First-principles data

* iridium [No. 225], Rh_Ir at the 60° 1/2⟨110⟩ dislocation, slip vector 1/2⟨110⟩ on (111), line sense along ⟨110⟩, one defect per 8.1 Å of dislocation length: RPBE on PBEsol geometries (remark: the same calculation in r2SCAN missed its lab check in other metals) binding energy to the dislocation (positive = attractive) 0.09 eV
* amorphous WO3 surface bearing 4.1 OH groups per square nanometer, a model of the native oxide on W metal, reaction O-H* + HfCl4 → O-HfCl3* + HCl at a full inhibitor layer of acetic acid (bound by AcOH + OH* → C2H3O2* + H2O; 3.4 per nm²), 1.46 nm² surface unit cell: r2SCAN+rVV10 (remark: not checked against measurements; one patch of a glass that a learned potential made) ΔE_rxn (separated reactants → adsorbed products) -0.72 eV, energy of the separated products relative to the separated reactants -0.40 eV
* SiH2(CH3)2 adsorbed on Co(0001): r2SCAN+rVV10//rev-vdW-DF2 (remark: the same calculation in rev-vdW-DF2 missed its lab check on binding energies; some starts fell apart, so it may be short-lived) harmonic ΔG_ads at 200 °C, 10 Pa 0.71 eV, harmonic ΔG_ads at 300 °C, 10 Pa 0.92 eV, harmonic ΔG_ads at 400 °C, 10 Pa 1.13 eV
* m-HfO2(-111) fluorinated to 18.3 F per nm², ligand transfer F* + AlCl(CH3)2 → CH3* + AlFCl(CH3), which hands CH3 to a top Hf atom (originally bonded to 5 F and 3 O; already with 2 CH3 in place of as many F), surface unit cell of 1.31 nm²: rev-vdW-DF2//r2SCAN+rVV10 (remark: r2SCAN+rVV10 missed its lab check on barriers; a higher saddle may lie on the way; a surface atom is also pulled from its site; the barrier may be largely the molecule's release from another site; the starting surface has a lower form; the surface is metastable, as it has a lower form) activation barrier relative to the adsorbed state 1.16 eV, apparent activation barrier relative to the separated reactants 0.04 eV, reverse activation barrier relative to the adsorbed products 1.10 eV, overall barrier height with desorption, max(E_j − E_i) for state j after state i 1.89 eV